DFT results

HSE06 ΔSCF on r2SCAN geometries gives Si-site Be in 4H-carborundum (P6_3mc) (4H polytype, charge -2, on the Si site with 4 C at 1.89 to 1.90 Å, atom: Si with 4 C at 1.83 to 1.91 Å, 3.0 Å from the defect) (remark: such values missed their lab check; the frozen core may make Si's shifts 10 to 20% too large) a ΔE_B(Si 2p) relative to the same site in the perfect lattice of -0.98 eV and a Si 2p binding energy minus its site-averaged value in the defect-free lattice of -0.96 eV. PBEsol ΔSCF on HSE06 geometries gives a Si atom (bonded to 1 H at 1.50 Å, 2 O at 1.63 to 1.65 Å and 1 Si at 2.41 Å; bonded to the added H; 0.4 Å into the amorphous SiO2 from the Si/SiO2 interface at the channel's upper face) at interstitial H (charge -1; 1.4 Å into the amorphous SiO2 from the Si/SiO2 interface at the channel's upper face) in a stack of HfO2/SiO2/Si(001) (remark: atoms' shifts narrowly missed their lab check; one small model of the interface; the frozen core made Si's shifts 12% too large in test molecules; includes this model's interface dipole) a silicon 2p core-electron binding energy relative to its average inside the Si with the defect absent of 1.52 eV, a ΔE_init(Si 2p) relative to the mean binding energy inside the defect-free Si of 0.66 eV and a contribution of final-state effects to ΔE_B(Si 2p), measured from the mean E_B inside the Si without the defect of 0.86 eV. r2SCAN ΔSCF on HSE06 geometries predicts that a Si atom (bonded to 2 O at 1.57 to 1.60 Å, 1 H at 1.64 Å and 1 N at 1.66 Å; 3.0 Å from the defect's centre; 1.4 Å into the amorphous SiO2 from the interface at the Si face (0001) of 4H-SiC) at an O vacancy (charge +1; spin moment 1 μB; 2.0 Å into the amorphous SiO2 from the interface at the Si face (0001) of 4H-SiC) in a stack of nitrogen-containing SiO2 on the ±(0001) surfaces of 4H-SiC (remark: atoms' shifts narrowly missed their lab check; one small model of the interface; the mean of any spin-split line; atoms move off their sites; the carrier is trapped on other atoms nearby; the frozen core made Si's shifts 12% too large in test molecules; includes this model's interface dipole) has a Si 2p XPS peak shift toward higher binding energy relative to the mean line inside defect-free 4H-SiC of 2.52 eV. r2SCAN ΔSCF on HSE06 geometries gives a Si atom (bonded to 1 Si at 2.36 Å and 2 Ge at 2.39 to 2.56 Å; 2.0 Å from the defect's centre; 3.5 Å into the Si0.5Ge0.5 from the interface) at a Ge vacancy (charge 0; 2.1 Å into the Si0.5Ge0.5 from the interface) in a stack of pseudomorphic Si0.5Ge0.5 on Si(001) (remark: atoms' shifts narrowly missed their lab check; one small model of the interface; the frozen core made Si's shifts 12% too large in test molecules) an E_B(Si 2p) − ⟨E_B⟩(Si 2p inside defect-free Si0.5Ge0.5) of 0.01 eV. r2SCAN ΔSCF on HSE06 geometries gives a Si atom (bonded to 4 O at 1.58 to 1.68 Å; 3.3 Å from the defect's centre; 0.3 Å into the amorphous SiO2 from the interface) at an O vacancy (charge +2; 3.2 Å into the amorphous SiO2 from the interface) in a stack of bilayer of a-SiO2 on top of a-InGaZnO4 (remark: atoms' shifts narrowly missed their lab check; one small model of the interface; includes a wider rearrangement of the stack; atoms move off their sites; the frozen core made Si's shifts 12% too large in test molecules) a Si 2p chemical shift from the average binding energy in the bulk-like region of the amorphous SiO2 in the absence of the defect of 0.00 eV. HSE06 ΔSCF gives a Si atom (bonded to 1 H at 1.49 Å, 2 Si at 2.35 Å and 1 Ge at 2.40 Å; bonded to the added H; 1.5 Å into the Si0.75Ge0.25 from the Si0.75Ge0.25/SiO2 interface at the channel's upper face) at a Si vacancy with added H (charge -1; 2.6 Å into the Si0.75Ge0.25 from the Si0.75Ge0.25/SiO2 interface at the channel's upper face) in a stack of HfO2/SiO2 on Si0.75Ge0.25(001) strained to Si (remark: atoms' shifts narrowly missed their lab check; one small model of the interface; the alloy is an ordered stand-in; the frozen core made Si's shifts 12% too large in test molecules) an E_B(Si 2p) − ⟨E_B⟩(Si 2p inside defect-free Si0.75Ge0.25) of -0.37 eV. r2SCAN ΔSCF on HSE06 geometries predicts that a Si atom (bonded to 3 N at 1.71 to 1.80 Å and 1 Si at 2.26 Å; 2.3 Å from the defect's centre; 3.6 Å into the amorphous Si3N4 from the interface) at an N vacancy (charge -1; 3.2 Å into the amorphous Si3N4 from the interface) in a stack of Si3N4 on (001)-oriented Si (remark: atoms' shifts narrowly missed their lab check; one small model of the interface; the frozen core made Si's shifts 12% too large in test molecules; includes this model's interface dipole) has a silicon 2p core-electron binding energy relative to its average inside the Si with the defect absent of 1.28 eV. r2SCAN ΔSCF on HSE06 geometries gives a Si atom (bonded to 3 O at 1.60 to 1.62 Å and 1 Br at 2.20 Å; bonded to the added Br; 3.2 Å into the amorphous SiO2 from the interface) at a Si dangling bond (backed by three O) with added Br (charge 0; 2.9 Å into the amorphous SiO2 from the interface) in a stack of SiO2 on (001)-oriented Si (remark: atoms' shifts narrowly missed their lab check; one small model of the interface; the frozen core made Si's shifts 12% too large in test molecules) a ΔBE (Si 2p, same atom, with defect minus without) of 0.75 eV. r2SCAN ΔSCF on HSE06 geometries predicts that a Si atom (bonded to 3 O at 1.62 to 1.71 Å and 1 Si at 2.36 Å; 1.4 Å from the defect's centre; 1.5 Å into the amorphous SiO2 from the interface) at an O vacancy (charge 0; 2.0 Å into the amorphous SiO2 from the interface) in a stack of monoclinic HfO2(001) on amorphous SiO2 (remark: atoms' shifts narrowly missed their lab check; one small model of the interface; the frozen core made Si's shifts 12% too large in test molecules) has a ΔBE (Si 2p, same atom, with defect minus without) of -1.05 eV. PBEsol ΔSCF on HSE06 geometries gives a Si atom (bonded to 4 Si at 2.31 to 2.35 Å; 2.8 Å from the defect's centre; 5.1 Å into the Si from the interface) at interstitial H (charge +1; 5.4 Å into the Si from the interface) in a stack of Si4O5N2 on Si(001) (remark: atoms' shifts narrowly missed their lab check; one small model of the interface; the frozen core made Si's shifts 12% too large in test molecules) a silicon 2p core-electron binding energy relative to its average inside the Si with the defect absent of 0.22 eV, a ΔE_init(Si 2p) relative to the mean binding energy inside the defect-free Si of 0.21 eV and a contribution of final-state effects to ΔE_B(Si 2p), measured from the mean E_B inside the Si without the defect of 0.01 eV. HSE06 ΔSCF on r2SCAN geometries predicts that the Zn-Si pair (Zn_Al–Si_Al) in alpha-aluminium oxide (charge 0, atom: Si with 6 O at 1.82 Å, part of the defect) (remark: such values missed their lab check; the frozen core may make Si's shifts 10 to 20% too large) has a Si 2p core-level shift with respect to Si_Al in the +1 charge state of -0.62 eV. r2SCAN ΔSCF on HSE06+D3(BJ) geometries gives a Si atom (bonded to 3 O at 1.61 to 1.65 Å and 1 Si at 2.43 Å; 1.4 Å from the defect's centre; 7.1 Å into the amorphous SiO2 from the other interface) at an O vacancy (charge 0; 7.6 Å into the amorphous SiO2 from the interface) in a stack of amorphous SiO2 film on a monolayer of MoS2 (remark: atoms' shifts narrowly missed their lab check; one small model of the interface; the frozen core made Si's shifts 12% too large in test molecules) a Si 2p chemical shift from the average binding energy in the bulk-like region of the amorphous SiO2 in the absence of the defect of -0.75 eV. r2SCAN ΔSCF on HSE06 geometries gives a Si atom (bonded to 1 P at 2.20 Å and 3 Si at 2.37 to 2.42 Å; bonded to the added P; 1.6 Å into the Si from the interface) at a Si dangling bond (backed by two Si and one O) with P in place of the Si (charge -2; 0.4 Å into the Si from the interface) in a stack of HfO2 on (001)-oriented Si (remark: atoms' shifts narrowly missed their lab check; one small model of the interface; includes a wider rearrangement of the stack; the frozen core made Si's shifts 12% too large in test molecules) a ΔBE (Si 2p, same atom, with defect minus without) of -0.27 eV. PBEsol ΔSCF on r2SCAN geometries predicts that the Si-Ge pair (Si_Y–Ge_Y) in cubic yttrium(III) oxide (Ia-3) (charge +2, on the Y site with 6 O at 2.25 to 2.33 Å, atom: Si with 4 O at 1.66 to 1.69 Å, part of the defect) (remark: such values missed their lab check; the frozen core may make Si's shifts 10 to 20% too large) has a Si 2p core-level shift with respect to Si_Y in the +1 charge state of 0.04 eV. PBEsol ΔSCF on r2SCAN geometries gives a Si atom (bonded to 3 O at 1.65 to 1.70 Å and 2 W at 2.61 to 3.08 Å; 1.1 Å from the defect's centre; 2.4 Å into the amorphous SiO2 from the electrode's outer plane) at an O vacancy (1.7 Å into the amorphous SiO2 from the electrode's outer plane) in a stack of amorphous SiO2 between W(110) electrodes with 1.8 more O per nm² (remark: atoms' shifts narrowly missed their lab check; one small model of the interface; the stack has a lower, rebuilt form; the shift's zero is unsure by a few tenths of an eV; the frozen core made Si's shifts 12% too large in test molecules) a Si 2p core-level shift (CLS) referenced to the average binding energy 3 to 5.5 Å from the metal in amorphous SiO2 with the defect absent of -1.33 eV, an initial-state Si 2p binding-energy shift with respect to the mean peak position 3–5.5 Å from the metal in amorphous SiO2 without the defect of -0.35 eV and a final-state component of the Si 2p CLS vs. the mean line in defect-free a-SiO2 at 3–5.5 Å from the metal of -0.98 eV. PBEsol ΔSCF on r2SCAN geometries predicts that C on N's site next to Si on B's site in BN (F-43m) (charge 0, atom: Si with 1 C at 1.69 Å and 3 N at 1.70 Å, part of the defect) (remark: such values missed their lab check; the frozen core may make Si's shifts 10 to 20% too large) has a Si 2p core-level shift with respect to Si_B in the +1 charge state of -1.79 eV. LAK ΔSCF on r2SCAN geometries gives a Si atom (bonded to 3 O at 1.65 to 1.70 Å and 1 Si at 2.41 Å; 1.2 Å from the defect's centre; 5.1 Å into the amorphous SiO2 from the electrode's outer plane) at an O vacancy (3.9 Å into the amorphous SiO2 from the electrode's outer plane) in a stack of a-SiO2 between two TaN(001) contacts (4.0 extra O/nm²) (remark: atoms' shifts narrowly missed their lab check; one small model of the interface; the shift's zero is unsure by a few tenths of an eV; the frozen core made Si's shifts 12% too large in test molecules) a Si 2p core-level shift (CLS) referenced to the average binding energy 3 to 5.5 Å from the metal in amorphous SiO2 with the defect absent of -1.18 eV. HSE06 ΔSCF gives a Si atom (bonded to 3 O at 1.60 to 1.62 Å and 1 Si at 2.37 Å; 1.3 Å from the defect's centre; 4.1 Å into the amorphous SiO2 from the interface) at an O vacancy (charge 0; 3.1 Å into the amorphous SiO2 from the interface) in a stack of bilayer of a-Al2O3 on top of a-SiO2 (remark: atoms' shifts narrowly missed their lab check; one small model of the interface; the frozen core made Si's shifts 12% too large in test molecules) a Si 2p chemical shift from the average binding energy in the bulk-like region of the amorphous SiO2 in the absence of the defect of -0.67 eV. r2SCAN ΔSCF gives the Si-Si pair (Si_Al–Si_Al) in zinc-blende aluminium arsenide (charge 0, atom: Si with 3 As at 2.40 Å and 3 Al at 2.94 to 2.96 Å, part of the defect) (remark: such values missed their lab check; one k-point can split like atoms by about 0.3 eV; the frozen core may make Si's shifts 10 to 20% too large; less sure, as charge may have moved towards the hole) a Si 2p core-level shift with respect to Si_Al in the +1 charge state of -1.67 eV and a final-state contribution to the Si 2p core-level shift relative to Si on the Al site in charge state +1 of -0.06 eV. r2SCAN ΔSCF on HSE06 geometries gives a Si atom (bonded to 3 N at 1.79 to 1.86 Å and 1 Ga at 2.47 Å; 1.6 Å from the defect's centre; 0.8 Å into the amorphous Si3N4 from the interface at the N face (000-1) of Al0.25Ga0.75N) at an N vacancy (charge -1; 0.8 Å into the Al0.25Ga0.75N from the interface at the N face (000-1) of Al0.25Ga0.75N) in a stack of Si3N4 on the polar faces of Al0.25Ga0.75N (remark: atoms' shifts narrowly missed their lab check; one small model of the interface; the frozen core made Si's shifts 12% too large in test molecules) a Si 2p chemical shift from the average binding energy in the bulk-like region of the amorphous Si3N4 in the absence of the defect of -1.03 eV. HSE06 ΔSCF predicts that a Si atom (bonded to 1 O at 1.65 Å, 1 Cl at 2.07 Å, 1 Si at 2.31 Å and 1 Ge at 2.32 Å; bonded to the added Cl; 0.8 Å into the Si0.5Ge0.5 from the Si0.5Ge0.5/SiO2 interface at the channel's upper face) at a Si dangling bond (backed by one Ge, one O and one Si) with added Cl (charge 0; 0.2 Å into the Si0.5Ge0.5 from the Si0.5Ge0.5/SiO2 interface at the channel's upper face) in a stack of HfO2/SiO2/Si0.5Ge0.5(001) (channel strained to Si) (remark: atoms' shifts narrowly missed their lab check; one small model of the interface; the alloy is an ordered stand-in; the frozen core made Si's shifts 12% too large in test molecules) has an E_B(Si 2p) − ⟨E_B⟩(Si 2p inside defect-free Si0.5Ge0.5) of 1.66 eV. PBEsol ΔSCF on HSE06 geometries gives a Si atom (bonded to 1 O at 1.61 Å, 2 N at 1.67 to 1.81 Å and 1 Br at 2.19 Å; bonded to the added Br; 0.7 Å into the amorphous Si3N4 from the interface) at a Si dangling bond (backed by two N and one O) with added Br (charge 0; 0.2 Å into the amorphous SiO2 from the interface) in a stack of SiO2 film on Si3N4 (remark: atoms' shifts narrowly missed their lab check; one small model of the interface; the frozen core made Si's shifts 12% too large in test molecules) a Si 2p chemical shift from the average binding energy in the bulk-like region of the amorphous Si3N4 in the absence of the defect of 0.58 eV, a Si 2p binding energy shift due to initial-state effects, relative to the line averaged over the interior of the amorphous Si3N4 before the defect is introduced of 0.47 eV and a Si 2p CLS, screening part (ref. mean line inside defect-free a-Si3N4) of 0.11 eV. PBEsol ΔSCF on r2SCAN geometries gives Si on Ga's site next to Zn on Ga's site in β-Ga2O3 (C2/m) (charge 0, on the Ga site with 4 O at 1.84 to 1.87 Å, atom: Si with 4 O at 1.62 to 1.67 Å, part of the defect) (remark: such values missed their lab check; the frozen core may make Si's shifts 10 to 20% too large) a Si 2p core-level shift with respect to Si_Ga in the +1 charge state of -0.50 eV. r2SCAN ΔSCF predicts that an added Si atom (bonded to 9 Ru at 2.48 to 2.82 Å; in the electrode's outer plane) at Si on Ru's site (in the electrode's outer plane) in a stack of amorphous SiO2 sandwiched between Ru(0001) electrodes with 1.1 additional O atoms/nm² (remark: atoms' shifts narrowly missed their lab check; one small model of the interface; the shift's zero is unsure by a few tenths of an eV; the frozen core made Si's shifts 12% too large in test molecules) has a Si 2p core-level shift (CLS) referenced to the average binding energy 3 to 5.5 Å from the metal in amorphous SiO2 with the defect absent of -4.03 eV. r2SCAN ΔSCF on HSE06 geometries predicts that a Si atom (bonded to 2 Si at 2.31 to 2.34 Å and 1 Ge at 2.44 Å; 0.0 Å from the defect's centre; 0.7 Å into the Si0.75Ge0.25 from the interface) at a Si dangling bond (backed by two Si and one Ge, a centre of the Pb family) (charge -1; 0.7 Å into the Si0.75Ge0.25 from the interface) in a stack of SiO2 on strained Si0.75Ge0.25(001) lattice-matched in plane to Si (remark: atoms' shifts narrowly missed their lab check; one small model of the interface; the alloy is an ordered stand-in; the frozen core made Si's shifts 12% too large in test molecules) has an E_B(Si 2p) − ⟨E_B⟩(Si 2p inside defect-free Si0.75Ge0.25) of -1.42 eV. PBEsol ΔSCF on r2SCAN geometries predicts that the vacancy-F pair (V_Zr–F_O) in zircon (ZrSiO4) (charge -1, atom: Si with 3 O at 1.60 to 1.61 Å and 1 F at 1.62 Å, 1.6 Å from the defect) (remark: such values missed their lab check; the frozen core may make Si's shifts 10 to 20% too large) has a Si 2p core-level shift relative to the perfect crystal of 0.45 eV. r2SCAN ΔSCF on HSE06 geometries predicts that a Si atom (bonded to 1 H at 1.57 Å, 2 O at 1.61 to 1.67 Å and 1 Zr at 2.83 Å; bonded to the added H; 0.2 Å into the amorphous SiO2 from the interface) at an O vacancy with added H (charge -1; 0.3 Å into the amorphous SiO2 from the interface) in a stack of Hf0.5Zr0.5O2 (orthorhombic, (100) orientation) on SiO2 (amorphous) (remark: atoms' shifts narrowly missed their lab check; one small model of the interface; the alloy is an ordered stand-in; atoms move off their sites; the frozen core made Si's shifts 12% too large in test molecules) has a ΔBE (Si 2p, same atom, with defect minus without) of -2.28 eV. r2SCAN ΔSCF on HSE06 geometries gives a Si atom (bonded to 3 O at 1.64 to 1.65 Å and 1 Si at 2.63 Å; 1.3 Å from the defect's centre; 3.1 Å into the amorphous SiO2 from the interface) at an O vacancy (charge 0; 3.0 Å into the amorphous SiO2 from the interface) in a stack of SiO2 on strained Si0.5Ge0.5(001) lattice-matched in plane to Si (remark: atoms' shifts narrowly missed their lab check; one small model of the interface; the alloy is an ordered stand-in; a final state kept from drawing electrons into an empty level; the frozen core made Si's shifts 12% too large in test molecules; includes this model's interface dipole) an E_B(Si 2p) − ⟨E_B⟩(Si 2p inside defect-free Si0.5Ge0.5) of 3.73 eV. PBEsol ΔSCF on HSE06 geometries gives a Si atom (bonded to 1 O at 1.68 Å and 3 Si at 2.39 to 2.49 Å; 1.3 Å from the defect's centre; 0.3 Å into the Si from the Si/SiO2 interface at the channel's upper face) at an O vacancy (charge 0; 0.1 Å into the amorphous SiO2 from the Si/SiO2 interface at the channel's upper face) in a stack of ZrO2/SiO2/Si(001) (remark: atoms' shifts narrowly missed their lab check; one small model of the interface; the frozen core made Si's shifts 12% too large in test molecules) a silicon 2p core-electron binding energy relative to its average inside the Si with the defect absent of 1.22 eV, a ΔE_init(Si 2p) relative to the mean binding energy inside the defect-free Si of 1.00 eV and a contribution of final-state effects to ΔE_B(Si 2p), measured from the mean E_B inside the Si without the defect of 0.22 eV. HSE06 ΔSCF on r2SCAN geometries predicts that the Si-Si pair (Si_Ga–Si_Ga) in zinc-blende gallium(III) phosphide (F-43m) (charge 0, atom: Si with 4 P at 2.27 to 2.56 Å and 1 Si at 2.54 Å, part of the defect) (remark: such values missed their lab check; one k-point can split like atoms by about 0.3 eV; the frozen core may make Si's shifts 10 to 20% too large) has a Si 2p core-level shift with respect to Si_Ga in the +1 charge state of -0.74 eV. PBEsol ΔSCF on HSE06 geometries gives a Si atom (bonded to 2 O at 1.59 to 1.60 Å and 2 N at 1.65 to 1.83 Å; 2.8 Å from the defect's centre; 3.9 Å into the amorphous Si2N2O from the interface) at an O vacancy (charge +2; 2.8 Å into the amorphous Si2N2O from the interface) in a stack of Si2N2O on (001)-oriented Si (remark: atoms' shifts narrowly missed their lab check; one small model of the interface; the frozen core made Si's shifts 12% too large in test molecules) a ΔBE (Si 2p, same atom, with defect minus without) of 0.93 eV, a Si 2p chemical shift due to initial-state effects, relative to the same atom in the defect-free system of 0.99 eV and a final-state relaxation contribution to the Si 2p BE shift vs. the same atom with no defect of -0.06 eV. HSE06 ΔSCF on r2SCAN geometries predicts that interstitial Ir in α-quartz silicon dioxide (charge +3, atom: Si with 4 O at 1.56 to 1.71 Å, 2.8 Å from the defect) (remark: such values missed their lab check; the frozen core may make Si's shifts 10 to 20% too large) has a Si 2p core-level shift relative to the perfect crystal of 3.43 eV.